DFT results

Q: What does DFT-r2SCAN give for Rb2LiCu5Se6 [P-4m2]?
A: The incompressibility is 50 GPa.